Computed values

Calculations on Hf_Al–S_N in Al1 N1 (charge 0, spin 1, about C3v symmetry, nucleus: Al with 3 N at 1.85 to 1.87 Å and 1 S at 2.19 Å, 3.76 Å from the atom with the most spin, mean of 3 alike) with PBEsol on HSE06 geometries yield a ²⁷Al CQ of 8.91 MHz and a Voronoi spin population of the atom of 0.034 electrons.
With HSE06, we obtain for the point defect Tc_Al in alpha-Al₂O₃ [R3̄c] (charge -1, spin 1/2, about C3 symmetry, nucleus: Al with 6 O at 1.84 to 2.02 Å, 2.76 Å from the atom with the most spin, mean of 3 alike) a ²⁷Al CQ of -1.46 MHz, an EFG asymmetry parameter η of 0.61, a Voronoi spin population of the atom of 0.002 electrons, a p-orbital spin population in the atom's PAW sphere of -0.001 electrons and a d contribution to the site's PAW-sphere spin magnetisation of 0.001 electrons.